First-principles data

r2SCAN meta-GGA gives LuV₃₁C₃₁H (C2/m) a magnetic moment of 0.00 μB per atom.
r2SCAN meta-GGA predicts that Ce₃CdAlS₇ (P6₃) (remark: the magnetic order is undecided) has a magnetic moment of 0.25 μB per atom.
r2SCAN meta-GGA gives ThMgSbN (R3̄m) a magnetic moment of 0.00 μB per atom.
r2SCAN+rVV10 gives Hf₅Te₆ (P3̄m1) (remark: the magnetic order is undecided) a magnetic moment of 0.10 μB per atom.
HSE06 hybrid DFT predicts that K₃Gd₃O₅NH (C2/m) (remark: the magnetic order is undecided) has a magnetic moment of 0.00 μB per atom.
r2SCAN+rVV10 predicts that Cs₇Sr₄Ta₆O₂₀ (I4/mmm) (remark: the magnetic order is undecided) has a magnetic moment of 0.02 μB per atom.
r2SCAN meta-GGA predicts that Rh2Sb (Pnma) has a magnetic moment of 0.00 μB per atom.
r2SCAN+rVV10 predicts that Na₂HI (P4/nmm) has a magnetic moment of 0.00 μB per atom.
r2SCAN meta-GGA gives Zr₂NbC₃ (C2/m) a magnetic moment of 0.00 μB per atom.
r2SCAN meta-GGA gives BeSi₄O₉ (P4₂) a magnetic moment of 0.00 μB per atom.
GGA-PBEsol predicts that NaZr₃Pd₂N (Fd3̄m) has a magnetic moment of 0.00 μB per atom.
r2SCAN+rVV10 predicts that Bi₂₃MoAs₈Se₂₄ (Cm) (remark: the magnetic order is undecided) has a magnetic moment of 0.05 μB per atom.
r2SCAN meta-GGA predicts that Co₂Zn₂N (P4/mmm) has a magnetic moment of 0.00 μB per atom.
r2SCAN meta-GGA predicts that Sc4TaN5 (Immm) has a magnetic moment of 0.00 μB per atom.
r2SCAN+rVV10 predicts that RbAlSe₂ (C2/c) has a magnetic moment of 0.00 μB per atom.
r2SCAN meta-GGA predicts that HfZr₃Mn₄Si₄ (Pm) has a magnetic moment of 0.00 μB per atom.
r2SCAN meta-GGA gives Zn₈Ge₃SiO₁₆ (P2) a magnetic moment of 0.00 μB per atom.
r2SCANh predicts that Te₁₅SeO₄₈ (R3̄) has a magnetic moment of 0.00 μB per atom.
r2SCAN meta-GGA predicts that ThRu₃ (R3̄m) has a magnetic moment of 0.00 μB per atom.
r2SCAN meta-GGA gives YNb₃O₉ (P2₁) a magnetic moment of 0.00 μB per atom.
GGA-PBEsol gives Ta3Re2 (I4/mmm) a magnetic moment of 0.00 μB per atom.
r2SCANh predicts that scheelite-type BaWO₄ has a magnetic moment of 0.00 μB per atom.
r2SCAN meta-GGA predicts that FeCoSb (F4̄3m) has a magnetic moment of 1.33 μB per atom.
r2SCAN meta-GGA predicts that Tl₄Nb₄O₁₃ (F4̄3m) has a magnetic moment of 0.10 μB per atom.
r2SCAN meta-GGA predicts that NiPd (R3̄m) has a magnetic moment of 0.56 μB per atom.
r2SCAN+rVV10 predicts that InIrTeS₃ (P3m1) has a magnetic moment of 0.00 μB per atom.
r2SCAN+D4 predicts that Hf₇Te₈ (P4mm) has a magnetic moment of 0.00 μB per atom.
MS2 gives MgZr₂TiN₄ (R3̄m) a magnetic moment of 0.00 μB per atom.
r2SCAN+rVV10 gives Al₂CS (Pna2₁) a magnetic moment of 0.00 μB per atom.
r2SCAN meta-GGA gives In₂Ti₂Mo₂N₃ (R3̄m) a magnetic moment of 0.00 μB per atom.
HSE06 hybrid DFT predicts that TaO(AsO₄) (P4/n) has a magnetic moment of 0.00 μB per atom.
r2SCAN meta-GGA gives FeNiB2 (Amm2) a magnetic moment of 0.00 μB per atom.